Simulation summary

## amorphous HfO2 with 6.7 OH per 100 Å² of surface, reaction [C2H2N3]* + HfCl4 → Cl* + [C2H2N3]HfCl3* at a full inhibitor layer of 1,2,4-triazole (bound by triazole + OH* → C2H2N3* + H2O; 4.2 per nm²), at a gas pressure of 10 Pa, in a 1.19 nm² simulation cell
transition-state theory on r2SCAN+rVV10 results
remark: not checked against measurements; from a constrained structure, not a true saddle; one patch of a glass that a learned potential made; the product can fall back, so it assumes a further step that takes 1 s; with estimated vibrations
log10 of the net turnover frequency in s⁻¹ at 150 °C, neglecting competing reactions: 0.2
log10 of the net turnover frequency in s⁻¹ at 250 °C, neglecting competing reactions: -0.5
log10 of the net turnover frequency in s⁻¹ at 350 °C, neglecting competing reactions: -2.5

## Ru(0001) (clean surface), reaction [C4H9S]* + HfCp2Me2 → Me* + [C4H9S]Hf(C5H5)2Me (HfCp2Me2 = bis(cyclopentadienyl)dimethylhafnium) at a full inhibitor layer of butanethiol (bound by BuSH → C4H9S* + ½ H2; 5.7 per nm²), less one molecule per cell,, at a gas pressure of 10 Pa, in a 1.57 nm² simulation cell
transition-state theory on optB88-vdW//r2SCAN+rVV10 results
remark: not checked against measurements; a higher saddle may lie on the way; from a constrained structure, not a true saddle; the separated products may be too high; with estimated vibrations
log10 of the net turnover frequency in s⁻¹ at 150 °C, neglecting competing reactions: -29.6
log10 of the net turnover frequency in s⁻¹ at 250 °C, neglecting competing reactions: -24.5
log10 of the net turnover frequency in s⁻¹ at 350 °C, neglecting competing reactions: -21.0